crystal; space group; theory; E_form [eV per atom]
monoclinic Cu7InO4; No. 10; GGA-PBE; -0.43